Simulation summary

Within PBEsol, rhombohedral Co3Zn4 (space group No. 166) (remark: doubtful: the cells may differ in a second way, such as a distortion that only some of them made, so their differences needn't come from the stated change) is found to have a density of electronic states g(E) within roughly 0.2 eV on either side of the Fermi level of 1.003 states/eV per atom, an arithmetic mean of the Voigt and Reuss shear moduli of 30.89 GPa, a Hill-averaged Young's modulus of 86.60 GPa, an elastic stiffness c11 of 262.8 GPa, an elastic stiffness c12 of 136.0 GPa and an elastic stiffness c13 of 68.09 GPa.